DFT results

crystal & symmetry & theory & E_form [eV/atom] \\
\hline
Mg7Sc16SbO32 & P-43m & r2SCAN0 & -3.49 \\